Computed values

Task: estimate the DFT-PBEsol result for the band of the O-H stretch of hydrogen-bonded OH bonded to Si (the higher in wavenumber of 2 such; one mode per cell) at the reacting site before the step O-H* + Si(nPr)(OMe)3 → O-Si(OMe)3* + C3H8 on a-SiO$_{2}$ (4.1 OH/nm²) (cell covering 1.5 square nanometres) (remark: one small patch, and a learned potential made the glass).
Answer: mean length of the stretching bonds 0.991 Å